DFT results

formula; symmetry; case; functional; calculated largest spacing between adjacent energy levels near the Fermi level [eV]; calculated gap between the highest occupied and lowest unoccupied levels [eV]
TiSn2S2Se4; P-3m1; Sc substituting for Ti, 1 in 4; HSE06+D3(BJ); 0.585; 0.000